Task: estimate the optB88-vdW//r2SCAN+rVV10 result for NH3 adsorbed on a full inhibitor layer of acetic acid (bound by AcOH + OH* → C2H3O2* + H2O; 3.4 per nm²) on non-crystalline SiO2 with 4.1 surface OH groups per square nanometer (simulation cell cross-section 1.45 nm²) (remark: r2SCAN+rVV10 missed its lab check on layers' densities and losses; one patch of a glass that a learned potential made; the slab has a lower form).
Answer: adsorption energy of the intact molecule, negative when bound -0.60 eV

Q: What does r2SCAN+rVV10 give for wurtzite Al0.67Sc0.33N with Be on 2.08% of the cation sites and O on 2.08% of the anion sites (stress-free, one quasi-random Al31Sc16BeN47O cell)?
A: The ε11^S (static, ⊥ c) is 9.40 and the static dielectric constant along c at fixed strain is 13.13.

Q: What does PBEsol on HSE06 geometries give for the B–Fe complex (B_Si–Fe_i) in diamond cubic Si (No. 227) (charge 0, spin 3/2, about C3v symmetry, nucleus: Si with 1 B at 2.13 Å, 3 Si at 2.37 to 2.47 Å and 1 Fe at 2.56 Å, 2.56 Å from the atom with the most spin, mean of 3 alike) (remark: the isotropic part lacks core polarization)?
A: The ²⁹Si Fermi contact term is -2.76 MHz and the b(²⁹Si) (A∥ = a + 2b) is -1.42 MHz.

Q: What does r2SCAN+rVV10 give for the reaction [C2H5O]* + Ru(EtCp)2 → EtCp* + [C2H5O]Ru(EtCp) (Ru(EtCp)2 = bis(ethylcyclopentadienyl)ruthenium) at a full inhibitor layer of ethanol (bound by EtOH + OH* → C2H5O* + H2O; 5.4 per nm²), less one molecule per cell, on non-crystalline Al2O3 with 7.2 surface OH groups per square nanometer (simulation cell cross-section 1.11 nm²) (remark: not checked against measurements; one patch of a glass that a learned potential made; the slab has a lower form)?
A: The overall reaction energy, separated reactants to separated products is 3.75 eV.

Q: What does DD-RSH-CAM give for Br at the C position (Br_C) in 4H-CSi (No. 186) (at the 2b Wyckoff position with 4 Si nearest neighbours, average distance 1.88 Å) (remark: this charge state isn't settled)?
A: The r_min(Br–Si), charge state q = -1 is 2.29 angstrom and the displacement of Br from the lattice site in charge state -1 is 0.06 angstrom.

Task: estimate the r2SCAN+rVV10 result for perovskite-type SrTiO3 co-doped on the Ti sublattice with 1 Al and 1 Nb per 8 formula units (lowest-energy ordering sampled, stress-free Pm structure, pseudocubic axes labeled so that a ≤ b ≤ c) (remark: not checked against measurements).
Answer: a-axis lattice constant 3.889 angstrom, b-axis lattice constant 3.889 angstrom, c-axis lattice constant 3.906 angstrom, V_cell/Z 59.08 Å3 and average M–X–M angle between connected octahedra 173.0 degrees

Q: What does DFT (r2SCAN) give for the Zr–O complex (Zr_In–O_i) in bixbyite In2O3 (No. 206) (charge +1, C1 symmetry, local vibrational mode: the highest of 2, mainly a stretch of O-O)?
A: The modal KE fraction (O neighbor, 1.47 Å from defect O) is 0.51, the mode kinetic energy fraction on the defect O is 0.48 and the angular deviation from ⟨110⟩ of the motion of the oxygen atom in the defect is 15 degrees.

Q: What does DD-PBE0 + transition-state theory with r2SCAN prefactors give for a H2_i molecule in a-In-Ga-Zn-O at an In:Ga:Zn atomic ratio of 3:2:1 (average over sites adjacent to voids) (remark: a learned potential made the glass; not checked against measurements)?
A: The log10 hop frequency per second over the lowest barrier taking H2 to one H bonded to a metal plus a hydroxyl, charge 0, 100 °C is 5.3, the log10 hop frequency per second over the lowest barrier taking H2 to one H bonded to a metal plus a hydroxyl, charge 0, 250 °C is 7.3 and the log10 hop frequency per second over the lowest barrier taking H2 to one H bonded to a metal plus a hydroxyl, charge 0, 400 °C is 8.3.

Task: estimate the r2SCAN-D4/SMD//B3LYP-D4 with 12 explicit outer waters result for the aqueous half-reaction [RuF2(OH)3(H2O)]⁻ + H⁺ + e⁻ ⇌ [RuF2(OH)2(H2O)2]⁻ (remark: the method's mean absolute error on like measurements is 0.30 V).
Answer: E° vs SHE 0.20 V

Q: What does LAK on r2SCAN geometries give for a Zn atom (bonded to 4 O at 1.92 to 2.03 Å) in amorphous-phase InGaZnO4 (quenched structure 5, no defects) (remark: such values missed their lab check; a learned potential made the glass)?
A: The ⁶⁷Zn quadrupolar coupling constant C_Q is 15.0 MHz.

Q: What does r2SCAN ΔSCF on r2SCAN+rVV10 geometries give for an S atom (bonded to 2 C, and to Si of the surface) of intact adsorbed thiophene on clean (010)-oriented NiSi surface (Pnma convention, b shorter than a and c) (coverage 0.89 × 10¹⁴ cm⁻²) (remark: its lab check passed, but had no case like this; the thin slab distorts; the surface is metastable, as it has a lower form)?
A: The BE(S 2p3/2) relative to the Fermi edge with single-line experimental calibration is 163.62 eV.

Q: What does r2SCAN ΔSCF on r2SCAN+rVV10 geometries give for a surface Si atom (bonded to 3 N, and to F of the adsorbate; 0.4 Å above the adsorbate-free surface's top heavy atom) beside reacted HF (split into F (on Si) and H (on N)) on pristine (10-10) facet of β-phase Si3N4 (coverage 0.76 × 10¹⁴ cm⁻²) (remark: its lab check passed, but had no case like this; other products may be lower)?
A: The BE(Si 2p3/2) relative to E_vac of the surface prior to adsorption (single-line experimental calibration) is 108.24 eV, the XPS chemical shift of Si 2p3/2 from the substrate component is 0.85 eV, the initial-state Si 2p3/2 chemical shift referenced to the substrate signal is 0.40 eV and the final-state component of the Si 2p3/2 CLS (referenced to the substrate line) is 0.45 eV.

Q: What does PBE0-D3(BJ)/SMD//B3LYP-D4 give for aq. HO2⁻ oxidation of Ge(OH)2F-SiH3 (Ge-Si bond, cluster model for SiGe) (stepwise oxidation mechanism, 3 additional explicit waters, etchant concentration 1 mol/L) (remark: this method missed its lab check; no saddle was found, so a constrained structure stands in for it)?
A: The Gibbs free energy change at 25 °C from the separated reactants to transition state 1 (Ge-O bond-forming step) is 17.5 kJ/mol.

Task: estimate the RPBE ΔSCF on r2SCAN+rVV10 geometries result for an O atom (bonded to C, and to 3 Mo of the surface) of intact adsorbed acetone on pristine molybdenum (110) substrate (coverage 0.89 × 10¹⁴ cm⁻²) (remark: not checked against measurements).
Answer: core-level O 1s binding-energy shift (relative to O bonded to C in gaseous acetone, after adding the adsorbate-free surface's work function) -1.47 eV

Task: estimate the PBEsol on r2SCAN+rVV10 geometries result for La/V co-substituted anatase TiO2 with 1 La and 1 V on the Ti sublattice per 8 f.u. (lowest-energy configuration found, zero stress, space group Cm, ideal anatase axes with a ≤ b) (remark: this method missed its lab check; functionals give different space groups).
Answer: a-axis high-frequency permittivity ε∞ 6.10, high-frequency relative permittivity ε∞ in the b direction 6.13 and high-frequency dielectric constant along c 5.47

Task: estimate the rev-vdW-DF2 result for H2 adsorbed on the Ir(111) surface with 1.2 preadsorbed EtCp ligands per nm² (cell cross-section 1.61 nm^2) (remark: this method missed its lab check on clean surfaces; the clean surface's cell may differ in width).
Answer: ΔΔE_ads vs. clean surface (positive = weaker binding) -0.04 eV

Q: What does r2SCAN+rVV10 give for Ag_2 cluster on the clean TaC(100) surface (most favorable lying-down configuration)?
A: The smallest Ag-Ag separation within the cluster is 2.71 angstrom, the shortest distance to a surface C atom is 2.46 angstrom, the net atomic charge summed over the cluster, Bader method is -0.12 e, the Σm_Hirshfeld over the cluster atoms (spin only) is 0.0 μB and the cluster–support adhesion energy, E_adh (gas-phase cluster fixed in the adsorbed geometry as reference, positive for binding) is 2.49 eV.

Q: What does HSE06-D3//r2SCAN+rVV10 give for SiMe2(NMe2)2 adsorbed on bare monoclinic ZrO2(-111) (molecularly adsorbed at 0.75 per nm²) (remark: not checked against measurements)?
A: The adsorption energy E_ads (negative = exothermic) is -1.98 eV.

Q: What does HSE06 (relaxed in HSE06) give for O-vacancy defect in an a-In-Ga-O film composition of In:Ga = 1:1 (atomic) (180-atom supercell, sample 8, EF at the CBM, referenced to ½O2) (remark: a learned potential made the glass; not checked against measurements; corrected for the glass's own relaxation)?
A: The min. E_f over sites (charge state +2) is 1.99 eV.

Q: What does r2SCAN+rVV10 give for Ca and Hf co-doped wurtzite GaN (8.33% and 8.33% of cation sites, respectively) ((0001) film, in-plane biaxial strain +2%, a single quasi-random Ga40Ca4Hf4N48 configuration)?
A: The mean Z*⊥(Ga), perpendicular to c is 2.70 e, the mean Z*33 of Ga (3 ∥ c) is 2.80 e, the mean Z*⊥(Ca), perpendicular to c is 2.14 e, the mean Z*33 of Ca (3 ∥ c) is 2.40 e, the mean Z*⊥(Hf), perpendicular to c is 3.51 e and the mean Z*33 of Hf (3 ∥ c) is 4.31 e.

Q: What does DFT (LDA) give for zinc-blende-type ZnO alloyed with Be at a cation fraction of 4.17% (σ = 0, single SQS configuration, Zn46Be2O48) (remark: not checked against measurements)?
A: The total energy difference with respect to the wurtzite phase is 11.4 meV per formula unit.

Q: What does LAK on r2SCAN geometries give for an O atom (bonded to 2 In and 2 Zn; 2.60 Å from the defect) at interstitial H (charge +1; as a hydroxyl; nearest metals In at 2.5 Å, Zn at 2.6 Å, In at 2.8 Å, In at 2.8 Å and Zn at 2.8 Å) in amorphous indium gallium zinc oxide with an atomic ratio of In:Ga:Zn = 3:1:1 (remark: such values missed their lab check; a learned potential made the glass; includes a lasting rearrangement of the glass)?
A: The ¹⁷O quadrupolar coupling constant C_Q is 2.15 MHz.

Q: What does r2SCAN+rVV10 give for acetic acid adsorbed on clean (0001) surface of ruthenium (simulation cell cross-section 1.01 nm²)?
A: The adsorption energy of the intact molecule, negative when bound is -1.11 eV.

Q: What does scalar-relativistic ωB97M-V give for a neutral S atom interacting with a neutral Ta atom in vacuum (head-on impact, CM-frame energies, lowest electronic state obtained) (remark: not checked against measurements; lacks spin-orbit coupling, which matters here)?
A: The internuclear separation at closest approach for E = 1 eV is 1.648 angstrom, the internuclear separation at closest approach for E = 3 eV is 1.602 angstrom, the internuclear separation at closest approach for E = 10 eV is 1.487 angstrom, the internuclear separation at closest approach for E = 30 eV is 1.309 angstrom, the internuclear separation at closest approach for E = 100 eV is 1.048 angstrom and the internuclear separation at closest approach for E = 300 eV is 0.813 angstrom.